Task: estimate the r²SCAN result for CsNi$_{2}$Si$_{2}$ [I4/mmm].
Answer: volume 22 Å³ per atom

Task: estimate the r2SCAN+rVV10 result for the (001) surface of CsIn2SbSe2 [P-4m2].
Answer: ionization potential 2.2 eV

Q: What does r²SCAN give for Eu$_{4}$ZrN$_{4}$ [C2/m]?
A: The density is 8.06 g/cm³, the energy above competing phases is 43 meV/atom, the cohesive energy is 5.05 eV/atom and the states at Fermi level is 0.93 per eV per atom.

Q: What does vdW-DF3-opt2 give for Li2(NH3)Te [P21/c]?
A: The net moment is 0.0 μB per atom.

Task: estimate the r2SCAN+rVV10 result for BiVMoO7 [P21].
Answer: volume 12 Å³ per atom

Task: estimate the r²SCAN result for KNi$_{2}$P$_{4}$ [I4/mmm].
Answer: volume 17 Å³ per atom

Task: estimate the r²SCAN result for KHf$_{2}$N$_{3}$ [P$\bar{3}$m1].
Answer: shear modulus 88 GPa and Young's modulus 220 GPa

Task: estimate the r²SCAN result for Al$_{2}$CO [Pna2$_{1}$].
Answer: bulk modulus 165 GPa

Task: estimate the HSEsol result for CdZnTe$_{2}$ [P$\bar{4}$m2].
Answer: calculated least direct gap 1.75 eV, density 5.82 g/cm³ and energy above competing phases 11 meV/atom

Q: What does r²SCAN give for Zr$_{2}$FeCo$_{5}$B$_{2}$ [P4/mbm]?
A: The energy of formation is -0.4 eV per atom.

Task: estimate the r²SCAN result for Ba$_{2}$BiInO$_{6}$ [Fm$\bar{3}$m].
Answer: volume 15 Å³ per atom

Q: What does r²SCAN give for La$_{3}$Pt$_{2}$ [R$\bar{3}$]?
A: The calculated band gap is 0.0 eV.

Task: estimate the r²SCAN result for NpB$_{2}$C [R$\bar{3}$m].
Answer: net moment 0.0 μB per atom

Task: estimate the r²SCAN result for LiCaZnAlO4 [I-4].
Answer: net moment 0.0 μB per atom

Task: estimate the r²SCAN result for YAgSn [F$\bar{4}$3m].
Answer: shear modulus 39 GPa and Young's modulus 99 GPa

Task: estimate the HSE06 result for ZnBeS2 [I-42d].
Answer: complexity factor of the holes in HSE06 1.7, hole mass in HSE06, in the lightest direction 0.79 mₑ, hole mass in HSE06, in the heaviest direction 0.85 mₑ, least vertical distance from the holes' band to the next, near its edge, in HSE06 0.01 eV, assured complexity factor of the holes in HSE06 1.7 and assured density-of-states mass of the holes in HSE06 1.16 mₑ